Computed values

| compound | space group | theory | result |
|---|---|---|---|
| Cr2TcAsO6 | P1 | r2SCAN+U | electrons per atom (filled shells, As 4p) 1.6; band centre from the valence band top (filled shells, As 4p) -6.24 eV; electrons per atom (filled shells, O 2p) 5.0; band centre from the valence band top (filled shells, O 2p) -5.24 eV |
| BiCu3Mn4O12 | Im-3 | HSE | sizes of the largest moments within atomic spheres (Mn) 2.92 μB; sizes of the largest moments within atomic spheres (Cu) 0.73 μB |
| In$_{4}$NiPt | P4/mmm | r²SCAN | field gradient Vzz (In) 0.84 ×10²¹ V/m²; field gradient's asymmetry (In) 0.62; quadrupole coupling size (In) 15.6 MHz; highest NQR line (In) 2.52 MHz |
| Al$_{2}$CNiTi$_{3}$ | Fd$\bar{3}$m | r²SCAN | electrons per atom (filled shells, C 2p) 3.4; band centre from the Fermi level (filled shells, C 2p) -3.31 eV |
| Cs$_{2}$Li$_{2}$Se$_{4}$Ti | C222 | HSE | theoretical band gap 2.9 eV |
| BIrPd | P2$_{1}$/m | r²SCAN | reflectance (450 nm) 45 %; reflectance (550 nm) 51 %; reflectance (633 nm) 54 %; reflectance (650 nm) 55 % |
| Cr$_{2}$KO$_{8}$Th | C2 | r2SCAN+U | volume 18 Å³ per atom |
| InRh$_{2}$Sn | I4/mmm | r²SCAN | electrons per atom (filled shells, Sn 5s) 1.2; band centre from the Fermi level (filled shells, Sn 5s) -8.77 eV; electrons per atom (filled shells, Sn 5p) 2.5; band centre from the Fermi level (filled shells, Sn 5p) -4.66 eV |